DFT results

## substitutional N on an O site near the amorphous Al2O3/amorphous InGaZnO4 interface, 2.6 Å from interface 2 in a-Al2O3, coordinated by 2 Al
hybrid DFT (HSE06) results
remark: one site in one model; a metastable level; not converged with the cell's size; its depth differs with its charge; this method missed its lab check; includes rebonding
energy of the vertical +2 → +1 charge transition level measured from the valence band edge of amorphous InGaZnO4: 2.93 eV
reorganisation energy released in charge state +1 after vertical charge transition from +2: 1.61 eV
energy of the vertical +1 → +2 charge transition level measured from the valence band edge of amorphous InGaZnO4: 0.19 eV
reorganisation energy released in charge state +2 after vertical charge transition from +1: 1.14 eV
total mass-weighted displacement, +2/+1: 13.6 amu^½ Å